Calculated properties

amorphous SiO2 with 2.1 OSiMe3 and 2.1 OH per nm², surface O atom (bonded to H and Si; donating an H bond to O; 3.2 Å below the surface's top heavy atom; one of 2 alike) | r²SCAN ΔSCF on r²SCAN+rVV10 geometries (remark: its lab check passed, but had no case like this; one small patch, and a learned potential made the glass; the surface is metastable, as it has a lower form) | vacuum-referenced O 1s core-level binding energy calibrated against one experimental peak: 537.10 eV | ΔE$_B$(O 1s) relative to the substrate line: -0.48 eV | initial-state component of the O 1s binding energy shift with respect to the substrate line: -0.90 eV | final-state (screening) contribution to the O 1s binding energy shift from the substrate line: 0.42 eV
OH-terminated amorphous Al$_2$O$_3$ (7.2 OH nm⁻²), surface O atom (bonded to 3 Al; accepting an H bond from O; 2.9 Å below the adsorbate-free surface's top heavy atom) beside intact adsorbed TiI4, coverage = 0.90/nm2 | r²SCAN ΔSCF on r²SCAN+rVV10 geometries (remark: its lab check passed, but had no case like this; one small patch, and a learned potential made the glass; the surface is metastable, as it has a lower form; partly dissociated, with a bond stretched by over 18%; a bond of the surface opens) | BE(O 1s) relative to E$_{vac}$ of the surface prior to adsorption (single-line experimental calibration): 535.95 eV | ΔE$_B$(O 1s) relative to the substrate line: -0.08 eV | initial-state component of the O 1s binding energy shift with respect to the substrate line: -0.04 eV | final-state (screening) contribution to the O 1s binding energy shift from the substrate line: -0.04 eV
monoclinic HfO$_2$(010) sandwiched between TiN(001) electrodes with an excess of 7.5 O atoms/nm², O atom (bonded to 1 Ti at 1.96 Å and 2 Hf at 2.14 to 2.17 Å; 2.8 Å from the defect's centre; 1.9 Å into the monoclinic HfO2(010) from the electrode's outer plane) at an N vacancy (in the electrode's outer plane) in a stack | PBEsol ΔSCF on r²SCAN geometries (remark: atoms' shifts narrowly missed their lab check; one small model of the interface; includes a wider rearrangement of the stack; atoms move off their sites; the oxide's binding energies are probably too high) | O 1s XPS peak position in binding energy (E$_F$ = 0, calibrated to one measured peak): 530.64 eV
hydroxylated monoclinic HfO2(-111), with 2.3 terminal OH and 2.3 bridging OH per nm², surface O atom (bonded to 2 H and Hf; donating an H bond to O; 0.4 Å above the adsorbate-free surface's top heavy atom) beside reacted CF3COOH (split into C2F3O2 (on Hf) and H (on O)), coverage 0.76 per nm² | PBEsol ΔSCF on r²SCAN+rVV10 geometries (remark: its lab check passed, but had no case like this; other products may be lower) | BE(O 1s) relative to E$_{vac}$ of the surface prior to adsorption (single-line experimental calibration): 538.32 eV | ΔE$_B$(O 1s) relative to the substrate line: 2.98 eV